First-principles data

| compound | space group | case | functional | remark | result |
|---|---|---|---|---|---|
| Si–N bond cleavage by aqueous OH⁻ in the silicon nitride cluster model Si(NHSiH3)2F-NHSiH3 | - | 3 additional explicit water molecules, 1 M etchant, associative mechanism | ωB97M-V/SMD//B3LYP-D4 | this method missed its lab check | reactant complex (RC) electronic energy relative to infinitely separated reactants -30.9 kJ mol⁻¹; electronic energy of the first transition structure (Si–O formation accompanied by H transfer) measured from the reactants at infinite separation -20.8 kJ mol⁻¹; electronic energy of INT1 (adduct) relative to the isolated reactants -99.0 kJ mol⁻¹; electronic energy ΔE of the second TS (transfer of H) measured from the separated reactants -56.6 kJ mol⁻¹; electronic energy of the second intermediate (adduct) relative to the isolated reactants -60.4 kJ mol⁻¹; Eel(TS3, Si–N breaking and H transfer) − Eel(separated reactants) -50.7 kJ mol⁻¹ |
| amorphous Si3N4 surface with 4.3 NH2 nm⁻² and 4.3 NH nm⁻² | - | reaction Mo(C6H6)2 → Mo(C6H6)* + C6H6, 1.16 nm² supercell | rev-vdW-DF2//r2SCAN+rVV10 | not checked against measurements; its edge-sharing tetrahedra may be unusually reactive; one patch of a glass that a learned potential made; the slab has a lower form | by-product desorption energy 0.45 eV |
| La-doped monoclinic Hf0.5Zr0.5O2 (P21/c) with La on 6.25% of cation sites and charge-compensating vacancies on 1.56% of O sites | - | epitaxial constraint: polar phase (001), biaxial strain +1%, orientation of lowest energy for this phase, 1 SQS, Hf15Zr15La2O63 | r2SCAN+rVV10 | not checked against measurements | relative energy with respect to the ferroelectric Pca2_1 film -12.0 meV per formula unit |
| amorphous InGaZnO4 with 6.9 OH/nm² | - | bis(ethylcyclopentadienyl)ruthenium adsorbed on a full inhibitor layer of butanethiol (bound by BuSH + OH* → C4H9S* + H2O; 5.2 per nm²), lateral cell area 1.16 nm², under 10 Pa of gas | transition-state theory on optB88-vdW//r2SCAN+rVV10 | not checked against measurements; one patch of a glass that a learned potential made; the slab has a lower form; with estimated vibrations | log10 θeq of the intact molecule at 250 °C, neglecting reactions -5.8 |
| gas-phase dissociative ionization e⁻ + MgCl(OEt) → MgCl⁺ + OEt + 2 e⁻ | - | - | ωB97M-V//ωB97X-D3(BJ) | not checked against measurements; a structure keeps a stray imaginary mode | 0 K thermochemical threshold energy 11.64 eV |
| bixbyite In2O3 | Ia-3 | Al interstitial, +3 charge state, 1 × 10²⁰ defects per cm³, at 300 K within the relaxation time approximation, excluding scattering by free carriers | r2SCAN + T-matrix and Boltzmann transport | this method missed its lab check on dopants that give free carriers; the defect's scattering is probably a little low | 50% accumulation frequency of the lattice thermal conductivity 1.2 THz; phonon mean free path Λ corresponding to a normalized cumulative thermal conductivity of 50% 170 nm |
| gas-phase reaction TeHCl → Te + HCl | - | - | PBE0-D3(BJ) | - | magnitude of the imaginary frequency at the transition state 743 cm-1; r‡(Te···H), breaking 1.926 Å; r‡(Te···Cl), breaking 2.648 Å; r‡(Cl···H), forming 1.477 Å |
| dissociation of TiCl(NH2)2⁻ into Ti(NH2)2 and Cl⁻ in the gas phase | - | - | ωB97M-V//ωB97X-D3(BJ) | not checked against measurements; a ground state's spin is unsure | E_diss at 0 K 2.01 eV |
| ruthenium aluminide | No. 221 | Cl randomly substituted for Ru, concentration 24% on the ruthenium sublattice, 11.8 per 100 sites overall | DFT (PBEsol) | the lattice partly rebuilt itself on relaxing | ρ 6.59 g cm⁻³; (V − V_perfect)/V_perfect at equal number of lattice sites (uncertainty ≥ 0.5 pp) 7.5 % |
| (101)-oriented alpha-cristobalite SiO2 with 4.9 Q3 Si-OH surface sites per nm² | - | band of the symmetric Si-O stretch of O bonded to two Si (mixed with the symmetric Si-C stretch of CH3 bonded to Si; rock of CH3 bonded to Si; one mode per cell) at the reacting site after the step O-H* + SiMe2(NMe2)2 → O-SiMe2(NMe2)* + HNMe2, cell area 1.6 nm² | r2SCAN+rVV10 | not checked against measurements; the product may have lower forms; less sure, as it couples to atoms that were held | IR intensity per cell with the field normal to the surface 0.0 km/mol |
| hydroxylated (0001) surface of α-Al2O3 at a bridging OH coverage of 15.3 nm⁻² | - | band of the Si-O stretch of O bonded to two Al and Si (one mode per cell) at the reacting site after the step O-H* + SiCl4 → O-SiCl3* + HCl, cell area 1.4 nm² | DFT (PBEsol) | not checked against measurements; the product may have lower forms | IR intensity per cell with the field normal to the surface 140 km/mol |
| a-In–Ga–Zn–O with cation ratio In:Ga:Zn = 4:2:3 | - | In atom (with a share of the trapped electrons; neighbours O at 2.18, 2.23, 2.23, 2.24 and 2.41 Å; nearest metal Zn at 2.85 Å; 4.45 Å from the defect) at interstitial H (charge -1; as a hydroxyl; nearest metals Zn at 2.6 Å, In at 2.6 Å, In at 2.7 Å, Ga at 2.8 Å and Ga at 3.1 Å) | r2SCAN meta-GGA | such values missed their lab check, which had only other elements; a learned potential made the glass; it may ionize in a larger cell; metals trap two of the electrons, and in HSE06 such forms are almost never as stable as charge +1 | ¹¹⁵In quadrupolar coupling constant C_Q -128 MHz; asymmetry parameter η of the electric field gradient tensor 0.67 |
| gaseous Ga(CH2SiMe3)Cl | - | name: chloro(trimethylsilylmethyl)gallium | ωB97M-V//ωB97X-D3(BJ) | not checked against measurements | ionization energy (adiabatic) 6.57 eV |
| Ga-Zn-O in the amorphous phase (Ga:Zn at. ratio 1:1) | - | Ga atom (bonded to 4 O at 1.79 to 1.89 Å), defect-free, melt-quenched sample 1 | r2SCAN meta-GGA | such values missed their lab check; a learned potential made the glass; the sign means little, as η is near 1 | gallium-71 quadrupolar coupling C_Q -19.3 MHz; asymmetry parameter η of the electric field gradient tensor 0.98 |
| surface-hydroxylated hexagonal La2O3(0001) with a rearranged, OH-bearing structure, after replacement of 10.0 × 10¹⁴ OH/cm² with Cl | - | reaction OH(surface) + 1/2 Cl2(g) → Cl(surface) + 1/2 O2(g) + 1/2 H2(g), 1.20 nm² surface cell | RPBE//r2SCAN+rVV10 | not checked against measurements; a rebuilt layer, which a real surface needn't reach | mean ΔE_rxn from zero up to this coverage 0.66 eV |
| gas-phase reaction TaCl4(StBu) → TaCl4 + StBu | - | - | CCSD(T)//PBE0-D3(BJ) | not checked against measurements | bond dissociation enthalpy at 298 K 263.7 kJ mol⁻¹ |